Compound, Symmetry, Case, Functional, Remark, Result
quartz (SiO2), "P3221, No. 154", "point defect Tc_Si, charge -1, spin 2, about C2 symmetry, nucleus: O with 1 Si at 1.57 Å and 1 Tc at 1.93 Å, 1.93 Å from the atom with the most spin, mean of 2 alike", HSE06 hybrid DFT, -, p contribution to the site's PAW-sphere spin magnetisation 0.070 electrons
amorphous GaZnO_x (Ga/Zn = 1/5), -, "O atom (neighbours Zn at 1.84 Å (which has 3 O), Zn at 1.89 Å (4 O), Zn at 1.94 Å (4 O); 2.89 Å from the defect) at an O vacancy (charge 0; the missing O was bonded to 1 Ga and 2 Zn; nearest metals Ga at 1.6 Å, Zn at 1.7 Å, Zn at 2.4 Å, Zn at 2.8 Å and Zn at 2.8 Å)", r2SCAN with half a core hole, such values missed their lab check; a learned potential made the glass, "ΔE_onset (O K-edge XAS, relative to the same atom without the defect) -0.47 eV; O K-edge absorption centroid shift relative to the same atom without the defect -0.08 eV"
diffusion of hafnium in bulk ruthenium, -, -, RPBE, the same calculation in r2SCAN missed its lab check, energy of Hf in the substitutional position above its ground-state configuration there 0.00 eV; energy difference between the substitutional Hf–vacancy pair on Ru sites and the most stable state of Hf there 2.35 eV
(N_O + H) near the a-SiO2/a-InGaZnO4 interface (model 2), -, 3.5 Å into the amorphous InGaZnO4 from interface 2, r2SCAN meta-GGA, one site in one model; the passivant doesn't stay bonded at the defect; not checked against measurements, "H binding energy relative to interstitial H 5.0 Å into a-InGaZnO4, positive if bound, EF at the VBM of a-InGaZnO4 0.28 eV"
activated complex through which TaH3(CH3O)2 and SiH4 exchange ligands in the gas phase to form TaH4(CH3O) and SiH3OCH3, -, singlet path, ωB97X-D3(BJ), -, modulus of the imaginary frequency ω‡ 300 cm⁻¹; tantalum–silicon interatomic distance for the additional bond joining the reactants 3.04 Å; Mayer bond index of the additional Ta–Si bond joining the two reactants 0.18; sum of Hirshfeld atomic charges Σq over the fragment from reactant 1 0.09 e
Si, -, "point defect Cl_Si, charge 0, spin 1/2, about C1 symmetry, nucleus: Cl with 1 Si at 2.15 Å, part of the defect, 3.02 Å from the atom with the most spin", r2SCAN on HSE06 geometries, may be spin-contaminated, ³⁵Cl nuclear quadrupole coupling constant e²qQ/h -29.7 MHz; integrated spin magnetization in the atom's Voronoi volume 0.058 electrons
hydroxylated wurtzite ZnO(0001) (5.6 bridging OH/nm²), -, "surface Zn atom (bonded to 3 O, and to F of the adsorbate; 1.4 Å below the adsorbate-free surface's top heavy atom; one of 2 alike) beside reacted NF3 (split into NO (with O from the slab, on O) and 3 × F (on Zn)), coverage 0.92 per nm²", PBEsol ΔSCF on r2SCAN+rVV10 geometries, "its lab check passed, but had no case like this; the slab has an unscreened polarization field; the slab's own field lowers the top's lines by roughly 0.2 eV against the substrate's; its calibration, in a metal, may not carry over; other products may be lower", BE(Zn 2p3/2) relative to E_vac of the surface prior to adsorption (single-line experimental calibration) 1024.39 eV
"fluorinated (0001)-oriented alpha-phase Al2O3, fluorine areal density 10.2×10¹⁴ cm⁻²", -, "reaction Al* + 3 F* + N2H4(g) → Al vacancy + AlF3(N2H4)(g) at a top Al atom (originally bonded to 3 F and 3 O), in a rebuilt form of the surface, 1.37 nm² cell", rev-vdW-DF2//r2SCAN+rVV10, "not checked against measurements; the surface has many rebuilt forms, and lower ones may exist", overall reaction energy per removed atom 2.36 eV